Simulation summary

Calculations on the aqueous [Sb(C₂H₄NO₂)(OH)₂(H₂O)] complex (roughly square pyramidal, singlet, ligand bound by 1 amine N and 1 carboxyl O; ligand, in any protonation state: glycinate) with B3LYP-D4/C-PCM with no outer waters yield a bond length r(Sb–O) to the ligand's carboxyl group of 2.157 angstrom, a Sb–N(amine) bond length of 2.505 angstrom, a shortest bond distance r(Sb–OH) of 2.023 angstrom, a longest Sb–OH bond of 2.065 angstrom and a length of the Sb–O(aqua) bond of 2.866 angstrom.